First-principles data

HgB3O5 in P-1; DFT (r2SCAN); calculated Eg (direct): 3.07 eV
Na2OsSbO6 in R32; r²SCAN+rVV10; V/N: 11.1 Å^3/atom
scheelite LiDyF4; DFT (r2SCAN); V/N: 11.9 Å^3/atom
K2Hg(NO3)4 in P-421c, no spin; r²SCANh; calculated Eg (direct): 4.72 eV; theoretical density: 2.64 g/cm3
Bi1 S3 Sb1 in #62; r²SCAN+rVV10; ΔHf: -0.38 eV atom⁻¹
Co4 Mn1 Th1 in #65; DFT (r2SCAN); maximum local magnetic moment: 3.55 Bohr magnetons; spontaneous magnetization: 1.19 T; absolute spin polarisation at the Fermi level: 59 %; FM stabilisation energy against the most favourable competing order: 79 meV per magnetic atom
osmium diboride in #166; DFT (r2SCAN); bulk modulus B0: 340 GPa [expt.: OsB2 (Pmmn): bulk modulus 365 GPa]
elpasolite Rb2KGaF6 in #225; hybrid DFT (HSE06); calculated Eg (direct): 8.29 eV; theoretical density: 3.74 g/cm3; E_compound − E_competing phases: -24 meV per atom
B2 Mn1 O4 in #82; r²SCAN+U; maximum local magnetic moment: 4.18 Bohr magnetons; spontaneous magnetization: 0.00 T; FM stabilisation energy against the most favourable competing order: -14 meV per magnetic atom
Ag1 Mn1 Na1 Te2 in #43; DFT (r2SCAN); theoretical density: 4.85 g/cm3; E_compound − E_competing phases: 50 meV per atom; cohesive energy per atom: 2.93 eV atom⁻¹
TlY2Cl7 in R3; hybrid DFT (HSE06); calculated energy band gap: 5.39 eV
As2 Mn2 Pb2 Tl1 in #107; DFT (r2SCAN); V/N: 24.4 Å^3/atom
F4 Pd1 Tl2 in #123; DFT (r2SCAN); calculated energy band gap: 1.67 eV
Cl2 Cu5 Fe3 Se6 in #217; DFT (r2SCAN); calculated energy band gap: 0.52 eV
Ba1 Lu2 O5 Zn1 in #140; hybrid DFT (HSE06); calculated energy band gap: 5.09 eV
B1 Rh1 Y1 in #194; DFT (r2SCAN); net magnetization: 0.00 μ_B/atom